Computed values

Calculations on NaTlS2 (space group I4/mcm) (element: Na) with PBEsol, harmonic yield a Na RMS thermal displacement per Cartesian direction at 298 K from PBEsol of 0.236 Å.
Calculations on Rb2Ag2GeS4 (space group Fddd) with HSE06 yield a theoretical smallest valence-to-conduction band separation at the same k-point of 2.93 eV.
Calculations on Sr2Lu6O11 (space group C2/m) with HSE06 yield a theoretical band gap E_g of 5.32 eV.
With r2SCAN, we obtain for Lu2IrO5 (space group C2/m) an incompressibility of 173 GPa.
With PBE, we obtain for Mg3SbO6 (space group R3) a calculated density of 4.31 g cm⁻³, a formation energy ΔE_cp relative to the most competing phases of 101 meV atom⁻¹, a cohesive energy per atom of 4.61 eV/atom and a density of states at the Fermi level of 0.82 per eV per atom.
With r2SCAN+rVV10, we obtain for K2As (space group R-3m) an E_form of -0.50 eV/atom.
Calculations on BaVMnH6 (space group Ima2) with r2SCAN yield a maximum local magnetic moment of 3.54 μ_B, a saturation magnetization of 0.00 T and a ferromagnetic stabilization energy relative to the lowest competing magnetic order of -259.3 meV per magnetic atom.
With r2SCAN+rVV10, we obtain for ScSeCl (space group Pmmn) an E_form of -2.20 eV/atom.